Computed values

[HSE06] KMnCl3 [P4/mbm, No. 127], (101) facet, 8.1 Å film (remark: not the ground state): E_vac − E_CBM = 2.6 eV
[LDA] ordered Mg0.5Cd0.5Se0.5Te0.5 [R3m, No. 160], (11-20) facet, 11.0 Å film: E_vac − E_CBM = 4.1 eV
[LDA] ordered Mg0.25Cd0.5Hg0.25Te, slab model of the (11-20) surface, about 9 Å thick, with Se for the outermost Te: E_vac − E_CBM = 4.7 eV
[LAK] Ra2TeF2 [I4/mmm], (101) surface, 8.5 Å film: E_vac − E_CBM = 0.9 eV
[r²SCAN+D3(BJ)-ATM] ScOBr [Pmmn, No. 59], two-dimensional (2D) nanosheet, 2 layers: E_vac − E_CBM = 3.9 eV
[PBEsol] Sb2OS2 [Cmc2_1, No. 36], (110) facet, 7.4 Å film: E_vac − E_CBM = 3.8 eV
[HISS+SOC] RaCa2As2 [P-3m1, No. 164], (10-11) facet, 11.2 Å film: E_vac − E_CBM = 1.6 eV
[PBEsol+D3(BJ)] Na2TlPO4 [I-42m, No. 121], (100) facet, 8.4 Å film: E_vac − E_CBM = 3.4 eV
[PBEsol] ordered In0.8Ga0.2P0.2As0.8 [Cm, No. 8], (010) facet, 4.2 Å film: E_vac − E_CBM = 3.6 eV
[HSE06] LaLuO3 [P3m1, No. 156], (11-20) facet, 5.6 Å film: E_vac − E_CBM = 1.3 eV
[HSE06] SnBiSbTe4 [P2/m, No. 10], two-dimensional (2D) nanosheet, 2 layers: E_vac − E_CBM = 4.2 eV
[r²SCAN+SOC] CdHg4ZnS6 [Cm], (010) surface, 6.1 Å film: E_vac − E_CBM = 4.4 eV